DFT results

According to r²SCAN + T-matrix, a substitutional tellurium dopant in diamond-cubic Ge (space group Fd-3m, cubic) (in the q = +2 charge state) (remark: not checked against measurements) has a frequency of resonant phonon scattering of 4.9 THz.